Simulation summary

A free-standing 1.78 nm thick (111) film of OsSi in Pm-3m (21 atomic layers, both faces Si-terminated) was studied in r²SCAN (remark: this method missed its lab check on elements' work functions), where its work function equals 5.12 eV. Within r²SCAN on r²SCAN+rVV10 geometries, a surface O atom (bonded to Si, and to Sb of the adsorbate; 0.3 Å below the adsorbate-free surface's top heavy atom) beside the adsorbed product of the step O-SbCl2* + Te(SiMe3)2 → O-SbCl(Te(SiMe3))* + SiMe3Cl (earlier: SbCl3 binds at O-H and loses Cl as HCl) on α-cristobalite SiO2 (101) with silanol number αOH = 4.9 nm⁻² (single silanols) (adsorbed at an areal density of 0.61/nm²) (remark: the product may have lower forms) is found to have a net Bader charge of the oxygen atom in the ground state of -1.48 e. The nearest metal to an H on metal at an O vacancy holding one H (charge -1; with two electrons trapped on metals) in a-In–Ga–Zn–O with cation ratio In:Ga:Zn = 3:2:1 was studied in HSE06 ΔSCF on r²SCAN geometries (remark: not checked against measurements; a learned potential made the glass; without the cell's charged background, about 0.2 eV higher per unit of positive charge; most sites may ionize in a larger cell; some sites include a lasting rearrangement of the glass; most sites are probably less stable than at charge +1), where its mean shift in Ga 2p core-electron binding energy (ΔCEBE) across 15 sites where the atom is gallium, measured from that element's average in the defect-free film equals -0.07 eV, its ΔEB(Ga 2p) relative to the Ga average in the defect-free film (minimum of 15 Ga sites) equals -0.51 eV, its Ga 2p core-level shift (CLS) from the mean Ga 2p BE of the defect-free film, maximum across the 15 sites that are Ga equals 0.64 eV, its relative Ga 2p binding energy (Ga mean in the defect-free film set to zero), mean across the 7 sites with 3 O + 1 H coordination equals 0.03 eV, its relative Ga 2p binding energy (Ga mean in the defect-free film set to zero), mean across the 8 sites with 4 O + 1 H coordination equals -0.16 eV and its mean shift in In 3d core-electron binding energy (ΔCEBE) across 12 sites where the atom is indium, measured from that element's average in the defect-free film equals -0.15 eV. Within HSE, the (Mg_Ga–Ga_i) defect complex in monoclinic gallium sesquioxide (charge +1, spin 1/2, on the Ga site with 6 O at a mean 2.00 Å, about C1 symmetry, nucleus: Mg with 6 O at 2.01 to 2.17 Å, part of the defect, 3.22 Å from the atom with the most spin) (remark: this charge is never the stable one; the isotropic part lacks core polarization) is found to have an isotropic part of the ²⁵Mg hyperfine tensor of 0.07 MHz and a b(²⁵Mg) = (A∥ − a)/2 of -0.10 MHz. Within DD-PBE0 on HSE06 geometries, Si on Ga's site next to a vacancy of As in zinc-blende GaAs in F-43m (charge +1, spin 1/2, about Cs symmetry, nucleus: As with 1 Si at 2.39 Å and 3 Ga at 2.48 to 2.49 Å, 2.39 Å from the atom with the most spin, mean of 2 alike) (remark: this charge is never the stable one; the isotropic part lacks core polarization) is found to have a Fermi contact hyperfine constant of ⁷⁵As of 39.8 MHz and a ⁷⁵As anisotropic HFCC (A∥ − A_iso)/2 of 18.4 MHz. N on O's site next to Sr on Hf's site in HfO2 in Pca21 (charge +2, at a 3-fold site of O, C1 symmetry, atom: the defect's N, with 2 O, 3 Hf and 1 Sr as neighbours) was studied in r²SCAN, where its largest wavenumber from the one-atom partial Hessian (rest of the lattice frozen) equals 891 cm⁻¹, its second-highest vibrational wavenumber from the single-atom partial Hessian (all other atoms frozen) equals 731 cm⁻¹ and its ν̃_E (softest axis, all other atoms fixed) equals 369 cm⁻¹. Yttrium-vacancy-assisted migration of yttrium-site magnesium in cubic yttrium sesquioxide in Ia-3, cubic (path: the lowest for long-range travel, charge -4) was studied in r²SCAN (remark: the pair may not be bound; a rival form or path lies close; not checked against measurements), where its lowest eigenvalue of the saddle-point elastic dipole tensor relative to the orientation-averaged ground state (positive for lattice expansion) equals -10.1 eV, its middle principal value of the elastic dipole difference between the transition state and the orientational average of the ground state, positive for expansion equals -6.3 eV and its largest eigenvalue of ΔPij = Pij(saddle) − ⟨Pij(ground state)⟩ averaged over orientations (positive for lattice expansion) equals 4.7 eV. Within r²SCAN molecular dynamics, the recoil ejection of F from the surface of (100) surface of TiN, initially bare, where 2.8 N per nm² are each replaced by 3 F (7.93 eV F recoil perpendicular to and away from the surface, site 2.13 Å below the outermost atom, 4 F–Ti surface bonds, cell area 0.71 nm², 0 K, one run) (remark: the fragment may still share charge with the slab where its flight was stopped) is found to have a height gained by the fluorine atom after 6.05 fs of 0.54 Å, a height gained by the fluorine atom after 12.34 fs of 1.08 Å, a height gained by the fluorine atom after 17.98 fs of 1.52 Å, a height gained by the fluorine atom after 25.53 fs of 2.05 Å, a height gained by the fluorine atom after 34.14 fs of 2.57 Å and a height gained by the fluorine atom after 43.79 fs of 3.08 Å. The reaction Cu* + ZrCl4(g) → [1 Zr in Cu's place, with 2 Cl adsorbed]* + CuCl2(g) at a top Cu atom (originally bonded to 3 O) on bare (111) facet of CuO (1.39 nm^2 surface supercell) was studied in HSE06-D3(BJ)//r²SCAN+rVV10 (remark: not checked against measurements; a lower magnetic state may exist; r2SCAN+rVV10 distorts this crystal's cell), where its conversion reaction energy equals -1.92 eV. A Si_Ga center in Al3GaP4 in P-43m, cubic (atomically ordered alloy) was studied in DD-RSH-CAM (remark: this method missed its lab check), where its maximum stable charge state, q_max equals 1 e and its lowest stable charge state q equals 0.00 e. the aqueous conversion of [Pb(C4H3O6)(H2O)]⁻ (distorted seesaw, singlet, ligand bound by 1 alcohol O, 1 alcohol OH and 1 carboxyl O, protonated at coordinated alcohol O) to [Pb(C4H4O6)(OH)]⁻ (trigonal pyramidal, singlet, ligand bound by 2 carboxyl O, protonated at alcohol O ×2) (balanced by liquid water; ligand, in any protonation state: L-tartrate) was studied in LC-ωPBE-D3(BJ)/SMD//B3LYP-D4 with no outer waters (remark: not checked against measurements), where its change in standard Gibbs free energy at 25 °C equals 14.5 kJ/mol. An O atom (bonded to 1 In and 2 Ga; 3.06 Å from the defect) at an O vacancy holding two H (charge +2; as one H on metal and a hydroxyl; the missing O was bonded to 2 In and 1 Ga; nearest metals Ga at 1.9 Å, In at 2.7 Å, Ga at 3.0 Å, Ga at 3.2 Å and In at 3.4 Å) in amorphous indium gallium oxide with an atomic In:Ga ratio of 1:2 was studied in r²SCAN (remark: such values missed their lab check; a learned potential made the glass), where its ¹⁷O C_Q equals 4.64 MHz and its EFG tensor asymmetry equals 0.79. Within r²SCAN, interstitial N2 in a-InGaZnO with In:Ga:Zn = 1:1:4 (adjacent to a void, where the 0 charge state is an intact N2 molecule with one N coordinated to no cation and the other to Zn at 2.46 Å, EF at the conduction band edge, with respect to gaseous N2) (remark: a learned potential made the glass; not checked against measurements; without dispersion; one site in one model; includes a lasting rearrangement of the glass) is found to have an E_f (q = 0) of 1.05 eV. planar-constrained hexagonal h-GaN with 8.33% of the cations replaced by In (εxx = εyy = +3% referred to the wurtzite phase's (0001) plane, one SQS realization, Ga44In4N48) was studied in GGA-PBEsol (remark: not checked against measurements), where its lattice constant a equals 3.308 Å and its unit-cell edge c equals 4.837 Å. The (Cu_Zn–Li_i) defect complex in ZnO (zinc monoxide) (charge 0, Cs symmetry, local vibrational mode: the 7th highest of 7, mainly a stretch of Zn-Li, in a phonon gap) was studied in r²SCAN, where its fraction of the mode's kinetic energy on a Zn atom 2.60 Å from the defect's Li atom equals 0.04, its mode kinetic energy fraction on O at 1.96 Å from the defect's Li equals 0.02, its mode kinetic energy fraction on O at 2.13 Å from the defect's Li equals 0.02 and its polar angle θ of the displacement relative to c (defect Li) equals 69 °. Within r²SCAN on r²SCAN+rVV10 geometries, HfS2 in space group P-3m1 doped to 6.2×10²⁰ cm⁻³ with V on the Hf sublattice (4.17% of sites) (bulk layered structure, periodically repeated neutral impurities, r2SCAN+rVV10 lattice of the pure host, spin-orbit coupling not included) (remark: not checked against measurements; one dopant per cell can't show mixed charge states) is found to have a number of free carriers per dopant atom in the host bands of 0.00. Within RPBE, an isolated S adatom on Ir(100) (remark: the same calculation in r2SCAN+rVV10 missed its lab check on barriers) is found to have a minimum activation energy for surface diffusion by hopping of 0.806 eV. interstitial O near the interface of SiO2 on the polar faces of GaN (0.2 Å into the GaN from interface 1, the Ga face, (0001), of GaN against SiO2, bonded to 2 Ga + 1 N at charge +2, bonded to 3 Ga at charge -2) was studied in HSE (remark: one site in one model; this method missed its lab check), where its Fermi level above the amorphous SiO2 VBM at which charge states 0 and -2 have equal formation energy equals 3.29 eV and its depth of the (0/-2) defect level below the conduction band edge of amorphous SiO2 equals 4.19 eV. Cd on Ga's site next to Fe on Ga's site in wurtzite GaN in P63mc (in its lowest form at each charge) was studied in r²SCAN (remark: not checked against measurements), where its lowest principal value of the defect elastic dipole, q = -1, Fermi energy at the valence-band maximum (expansion positive) equals 10.7 eV, its median eigenvalue of Pij for q = -1 and EF = Ev (positive = lattice expansion) equals 10.8 eV and its highest principal component of the elastic dipole tensor, P_max (charge state -1, Fermi level at the valence band maximum, positive for expansion of the host) equals 12.7 eV. A Tc_Al center in sapphire (aluminum(III) oxide) (charge +3, spin 1/2, about C1 symmetry, nucleus: Tc with 6 O at 1.76 to 1.97 Å, part of the defect and with the most spin) was studied in DD-PBE0 on HSE06 geometries (remark: transition-metal guests' couplings missed their lab check; the orbital term is left out, and may be large), where its technetium-99 anisotropic hyperfine coupling b (A∥ = a + 2b) equals -138 MHz. A Zn atom (bonded to 3 O and 1 H; to 4 O without the defect; 1.97 Å from the defect) at an O vacancy holding two H (charge 0; as two H on metals; the missing O was bonded to 1 Ga and 3 Zn; nearest metals Ga at 1.8 Å, Zn at 2.1 Å, Zn at 2.2 Å, Zn at 3.1 Å and Zn at 3.2 Å) in amorphous gallium zinc oxide with an atomic Ga:Zn ratio of 1:2 was studied in r²SCAN (remark: not checked against measurements; a learned potential made the glass; includes a lasting rearrangement of the glass; with the core hole its sign may differ), where its initial-state ΔBE(Zn 1s) vs. the Zn mean in the defect-free film equals 0.67 eV and its ΔEB(Zn 1s, initial state) with respect to the same site in the defect-free cell equals 0.76 eV. An ordered monolayer of the phosphonic acid C6H2F5O3P (R-PO(OH)2 → RPO3H* + ½ H2, R = pentafluorophenyl) on bare NiAl(110) was studied in BEEF-vdW on rev-vdW-DF2 geometries (remark: not checked against measurements; a small difference, which magnifies errors), where its grafting energy per additional molecule between grafting densities of 2.89 and 3.46 nm⁻² (negative = favourable) equals -1.6 eV and its grafting energy per additional molecule between grafting densities of 3.46 and 4.33 nm⁻² (negative = favourable) equals -0.9 eV. Within RPBE ΔSCF on r²SCAN+rVV10 geometries, a surface Ni atom (bonded to H and 5 Si, and to Si of the adsorbate; 0.2 Å above the adsorbate-free surface's top heavy atom) beside intact adsorbed SiH3(NEt2) on clean (010)-oriented NiSi surface (Pnma convention, b shorter than a and c) (adsorbed at an areal density of 0.89/nm²) (remark: its lab check passed, but had no case like this; the thin slab distorts; the surface is metastable, as it has a lower form; its calibration, in a metal, may not carry over) is found to have a Ni 2p3/2 core-level binding energy relative to EF (calibrated against one experimental peak) of 853.26 eV. Within r²SCAN on HSE06 geometries, the (N_O–N_O) defect complex in baddeleyite (zirconium(IV) oxide) (charge -1, spin 1/2, on the O site with 4 Zr at a mean 2.21 Å and the O site with 4 Zr at a mean 2.21 Å, about Ci symmetry, nucleus: N with 4 Zr at 2.12 to 2.27 Å, part of the defect and with the most spin, mean of 2 alike) (remark: this charge is never the stable one) is found to have a ¹⁴N nuclear quadrupole coupling constant of 3.52 MHz and a net unpaired spin inside the atomic Voronoi polyhedron of 0.415 electrons.